1. K₄NaAuP₂ (space group P6₃/mmc): r2SCAN+rVV10 volume 30.2 Å³ per atom
2. VNi9Zn2 (space group P4/mmm): r2SCAN interband ε2 (0.5 eV) 56, interband ε2 (0.75 eV) 67, interband ε2 (1 eV) 78, interband ε2 (1.25 eV) 74, interband ε2 (1.5 eV) 57, interband ε2 (2 eV) 30
3. La₂YNi (space group Cmcm): r2SCAN plasma frequency 2.57 eV, rms Fermi velocity 2.89 ×10⁵ m/s, resistivity times mean free path 22.8 ×10⁻¹⁶ Ω m², lowest plasma frequency 1.71 eV, highest plasma frequency 3.08 eV, resistivity times mean free path along best axis 16.1 ×10⁻¹⁶ Ω m²
4. mercurous nitrite (space group P2₁/c): r2SCAN+rVV10 electron density of states mass 2.3 m_e, effective density of conduction states at 300 K 8.7e+19 per cm³, distance to the next conduction band 0.12 eV, hole mass 1.2 m_e, hole density of states mass 1.8 m_e, effective density of valence states at 300 K 6.1e+19 per cm³
5. Pt₃IrS₈ (space group R3̄m): r2SCAN+rVV10 bulk modulus 57 GPa
6. Ba₂CeTa₂N₆ (space group I4/mmm): r2SCAN volume 15.9 Å³ per atom
7. Zn₃Ga₂(SeO₃)₆ (space group P2₁/c): r2SCAN distance to the next valence band 0.00 eV
8. Nb2W3Mo2 (space group C2/m): r2SCAN mean Bader basin volume (Nb) 14.2 Å³, mean Bader basin volume (W) 17.5 Å³, mean Bader basin volume (Mo) 16.7 Å³
9. C8H6Br2CuN2 (space group C2/m): r2SCAN+rVV10 elastic constant (C11) 19.5 GPa, elastic constant (C12) 12.1 GPa, elastic constant (C13) 12.3 GPa, elastic constant (C22) 106 GPa, elastic constant (C23) 19.1 GPa, elastic constant (C33) 26.8 GPa
10. Cs3Tl3CrBr8 (space group C2/m): r2SCAN+U+rVV10 shifted to the HSE06 gap onset of direct absorption at 1 per μm 4.47 eV, calculated onset above band gap 1.54 eV, onset of direct absorption at 10 per μm 5.82 eV, direct absorption at 589 nm 0.00 per μm, efficiency of an ideal solar cell 0.5 μm thick by direct absorption 0.8 %
11. Gd(OH)₂I (space group P2₁/m): r2SCAN+rVV10 mean Bader charge (Gd) 2.19 e, mean Bader charge (O) -1.32 e, mean Bader charge (H) 0.57 e, mean Bader charge (I) -0.68 e
12. Cu₅GeP (space group P4/mmm): r2SCAN shear modulus 51.4 GPa, Young's modulus 137 GPa, Poisson ratio 0.33, density 7.77 g/cm³, hydrostatic bulk modulus 137 GPa, universal anisotropy index 0.89